DFT results

Task: estimate the r2SCAN result for CoPtNi₃Al₃ [Amm2].
Answer: lattice constant a 2.784 Å, lattice constant b 8.229 Å, lattice constant c 8.358 Å, density 8.863 g/cm³, mean distance to the nearest neighbour 2.457 Å and shortest distance from Al to its first shell of neighbours 2.406 Å